First-principles data

PdCu<sub>8</sub> (space group #139), (100) surface plane, 11.5 Å film by EAM (force field) → surface energy per unit area 1.71 J/m^2
Pt<sub>2</sub>Cu<sub>3</sub>Al<sub>2</sub> (space group #160) by EAM (force field) (remark: doubtful: it relaxed to a cell whose proportions differ from the given one's by over 8%) → compression modulus 131 GPa
FeF2 (space group C2/m), (110) surface, 9.2 Å film by DFT-PBEsol (remark: not the ground state) → ionization potential (IP) 4.50 eV
ordered In<sub>0.6</sub>Al<sub>0.4</sub>P (space group #12), (110) surface plane, 14.1 Å film by SOGGA → workfunction 4.85 eV
WSeS (tungsten sulfide selenide) (space group #187), P<sub>S</sub> center, 1 in 8 by rev-vdW-DF2 → energy of substitution 1.63 eV
CaMg6Cu6 (space group P6/mmm), neutral Mg vacancy (14-fold site), 39-atom cell by GAM → electronic density of states near the Fermi level (within about 0.4 eV) 0.412 states/eV per atom
LaBi<sub>3</sub>Fe<sub>4</sub>O<sub>12</sub> (space group #6), V<sub>Bi</sub><sup>0</sup> center (site 3 of 3), 40-atom cell by DFT-HSE06 → calculated largest gap near E<sub>F</sub> 0.803 eV, calculated energy gap between occupied and unoccupied states 0.000 eV, total spin magnetic moment of the cell 37 μB, largest local spin magnetic moment μ<sub>spin</sub> 4.103 μB
Ti<sub>3</sub>ZnAl (space group #63), (001) surface plane, 7.8 Å film by HSE12 → electronic density of states near the Fermi level (within about 0.2 eV) 0.654 states/eV per atom
TaWCo3Ni3 (space group Amm2) by PET-OMat-S (machine-learned potential) → volume per atom 11.9 Å3/atom
ordered CdS<sub>0.25</sub>Te<sub>0.75</sub> (space group #8) by TPSSh → calculated bandgap 1.06 eV
BaAuSn (space group #194) by r2SCAN+SOC → volume per atom 31.9 Å3/atom
Ba2Fe2OSe2F2 (space group I4/mmm), (100) surface, 8.2 Å film by HISS → calculated bandgap 0.00 eV
PbZrO<sub>3</sub> (lead zirconium oxide) (space group #55), Ti<sub>Zr</sub> center, 1 in 8 by N12 → calculated largest gap near E<sub>F</sub> 2.721 eV, calculated energy gap between occupied and unoccupied states 2.721 eV
Au<sub>5</sub>In<sub>3</sub> (space group #63), Sn<sub>In</sub> center (7-fold site), 1 in 12 by DFT-PBEsol → unit-cell parameter a 8.493 Å, cell parameter along the b axis 7.319 Å, lattice parameter c 10.17 Å, ⟨d<sub>NN</sub>⟩ (dopant site, 7-fold coordination) 2.877 Å, relative change in mean atomic volume 0.528 %
CsNa<sub>2</sub>CuS<sub>2</sub> (space group #139), (100) surface plane, 9.9 Å film by HSE12 → ionization potential (IP) 4.55 eV
IrPTe (space group #14), (001) surface plane, 9.1 Å film by DFT-HSE06 → conduction band minimum below the vacuum level 4.46 eV